DFT results

With anisotropic Eliashberg theory in r2SCAN, we obtain for Sc3SbS2 (C2/c) a Tc within anisotropic Migdal-Eliashberg theory at the r2SCAN level of 2.0 K.
With HSE06, we obtain for LaYO3 (Ibca) an E_form of -3.59 eV/atom.
With r2SCAN, we obtain for tetragonal Bi₂O₉SrTa₂ a clamped-ion permittivity ε∞ computed with the r2SCAN functional of 5.46. In the lab, Bi2O9SrTa2 (Cmc21) shows an electronic permittivity of 5.3.
Calculations on N₃PTh₃ (R3m) (temperature: 600, bands: hse06, carriers: holes, doping: 19) with r2SCAN's bands fitted to HSE06's (with spin-orbit coupling) yield an Eg of the adopted band structure in HSE06 with spin-orbit interaction of 1.91 eV.
Calculations on the (116) face of Cd₃Pd₅ (I4/mmm) with r2SCAN+rVV10 yield a specific surface energy of 1.64 J m-2.
Calculations on RuSc₂Si₂ (C2/m) (spin-orbit: if heavy) with anisotropic Eliashberg theory in r2SCAN yield a superconducting transition temperature from anisotropic Eliashberg theory in r2SCAN, including any correction for spin-orbit coupling of 0.7 K.
Calculations on O₇Sr₃Zr₂ (I4/mmm) with DD-RSH-CAM with spin-orbit coupling yield a theoretical energy gap of 6.13 eV.
With phonons alone in PBEsol, with the spins held in order, at 300 K, we obtain for Mn₇Pt₉ (I4/mmm) a mean free path of conduction electrons at 300 K limited by lattice vibrations alone of 13.3 nm and a phonon contribution to the electrical resistivity at 300 K of 20.04 μΩ·cm.
Calculations on SbScZr₂ (Cmcm) with r2SCAN yield a theoretical energy gap of 0.00 eV.
With HSE06, we obtain for BiCl₆CsMn (P312) a theoretical smallest valence-to-conduction band separation at the same k-point of 4.76 eV and a theoretical band-gap energy (incl. SOC) of 3.64 eV.
With r2SCAN, we obtain for the (111) face of GaO₉V₃ (C2/c) (remark: may be polar) a specific surface energy of 0.67 J m-2.
Calculations on BaCa₂O₁₂Y₆ (P6̄) with DD-RSH-CAM with spin-orbit coupling yield an offset of the lowest direct gap above the band gap calculated with DD-RSH-CAM of 0.00 eV.
Calculations on ZnMo2O7 (P21) with HSE06 yield a theoretical energy gap of 4.86 eV.
Calculations on X2-O₅Sc₂Si (C2/c) (temperature: 300) with HSE06 yield a lattice part of the thermal conductivity parallel to c at 300 K (Boltzmann transport theory, HSE06 hybrid DFT) of 3.08 W/m·K. In experiments on it, the thermal conductivity is 7.5 W/(m K) (monoclinic C2/c, single crystal, 303 K, undoped).
Calculations on m-LaNbO₄ with DD-RSH-CAM with spin-orbit coupling yield an offset of the lowest direct gap above the band gap calculated with DD-RSH-CAM of 0.15 eV.
With HSE06+D3, we obtain for As₂S₅Tl₄ (Cm) a net spin moment of 0.00 μB per atom.